First-principles data

formula; space group; theory; remark; calculated energy gap [eV]
SmNa₃Sb₂; Ia3̄; r2SCAN+rVV10; 4f levels left out; 1.60